{"compound": "NaCl-type gallium(II) telluride", "system": "+0.75% biaxial strain in the (001) plane", "method": "optB88-vdW", "lowest zone-center optical phonon frequency (negative if imaginary) [1/cm]": 59.21}
{"compound": "YGaO₃", "space_group": "#167", "system": "on the lattice of LaGaO3", "method": "PBEsol", "lowest zone-center optical phonon frequency (negative if imaginary) [1/cm]": -146.6, "average electronic part of the relative permittivity": 4.774, "n_avg (long-wavelength limit, mean over directions)": 2.185, "double refraction (ne − no)": -0.074}